Simulation summary

At the r²SCAN level, GaN (gallium(III) nitride) (space group P63mc) (wurtzite structure, under a constant hydrostatic pressure of 4 GPa, in tension along [2-1-10], other stresses relaxed, stress and strain counted from the hydrostatic state) shows a Ga-N bond length (most elongated bond of this type) under a tensile strain of 12.5% of 2.019 angstrom, a Ga-N bond length (most elongated bond of this type) under a tensile strain of 15% of 2.040 angstrom, a Ga-N bond length (most elongated bond of this type) under a tensile strain of 17.5% of 2.061 angstrom, a Ga-N bond length (most elongated bond of this type) under a tensile strain of 20% of 2.083 angstrom, a Ga-N bond length (most elongated bond of this type) under a tensile strain of 22.5% of 2.101 angstrom and a Ga-N bond length (most elongated bond of this type) under a tensile strain of 23.8% of 2.111 angstrom.